DFT results

the aqueous species In(C6H4O2)(H2O)4⁺ (octahedral, singlet, ligand bound by 2 phenolic O; ligand, in any protonation state: catecholate) was studied in B3LYP-D4/C-PCM with no outer waters, where its bond length from In to the ligand's phenolic O equals 2.108 Å, its shortest indium–water bond length equals 2.230 Å and its longest In–O(H2O) bond equals 2.279 Å.
aqueous-phase [In(C6H4O2)2(H2O)2]− (octahedral, singlet, ligand bound by 4 phenolic O; ligand, in any protonation state: catecholate) was studied in B3LYP-D4/C-PCM with no outer waters, where its bond length from In to the ligand's phenolic O equals 2.134 Å and its bond length R(In–OH₂) equals 2.368 Å.